Computed values

Compound; Space group; Functional; Remark; Energy of mixing from Na4TlCl4Br and Na4TlF4Br in the R-3m structure [meV/atom]
monoclinic Na₈Tl₂ClF₇Br₂; Pm, monoclinic; BLYP; doubtful: it includes the strain energy of another functional's geometry; 14.22